Simulation summary

beta-SnS, +2% biaxial strain in the (001) plane by PBEsol => energy relative to the unstrained structure 3.859 meV/atom, average of the two in-plane principal stresses (tension taken as positive) 1.333 GPa
Fe2Ir3 (#12), spins parallel by LDA => magnetic moment per atom 0.74 μB per atom
Mg2ZrTaN4 (P2/m) by PET-OMat-S (machine-learned potential) => atomic volume 11.0 Å³ per atom
KNaZnCdSbAs (#156) by mTASK => me* 0.09 m0
RuAuCd2In2 (P4/mmm) by HSE06 (remark: doubtful) => N(E) within ~0.4 eV of EF 0.415 states/eV per atom
Ni2Ge (#129) by LDA (VWN) => N(E) within ~0.2 eV of EF 0.266 states/eV per atom
LuTi3C3 (#9) by AM05 => N(E) within ~0.4 eV of EF 0.573 states/eV per atom
C2N2S3 (#62) by HSE06+D3(BJ) => calculated energy gap 3.63 eV